First-principles data

Q: What does PBEsol give for perovskite SrTiO3 with 4 Ba for Sr in 8 formula units (one quasi-random cell, (111) film at -2% biaxial strain, space group Cc, pseudocubic axes a ≤ b ≤ c, single domain at 0 K and fixed strain) (remark: the same calculation in r2SCAN+rVV10 missed its lab check; functionals disagree on whether it's polar; for one orientation of the dopants; seems to include a switch that may be irreversible; the cell is polar, so this may be a frozen ferroelectric's response; r2SCAN+rVV10 missed a lab check of how strain shifts anatase's soft mode; omits the quantum motion that keeps real SrTiO3 non-polar)?
A: The induced out-of-plane polarisation at a field of 1 MV/cm, in the softer sense is 54.07 μC/cm2 and the dielectric energy storage density under 1 MV/cm perpendicular to the film for the softer field sign is 3.34 J/cm³.

Q: What does r²SCAN+rVV10 with PBEsol's Born charges and ε∞ give for (Na, Ta) co-substituted perovskite CaTiO3 (4 Na on Ca sites and 4 Ta on Ti sites per 8 formula units) (1 SQS cell, unstressed, sp. gr. P1, a_pc ≤ b_pc ≤ c_pc, monodomain, 0 K, const. strain) (remark: this method missed its lab check; the perovskite cell's tilts and polarity may come from its cation order; the cell is polar, so this may be a frozen ferroelectric's response; its force constants are noisier than usual; r2SCAN+rVV10 overestimates undoped CaTiO3's permittivity)?
A: The a-axis polarisation induced by a field of 1 MV/cm in the more polarisable sense is 9.54 μC/cm2 and the stored energy density at 1 MV/cm along a (softer field polarity) is 4.31 J/cm³.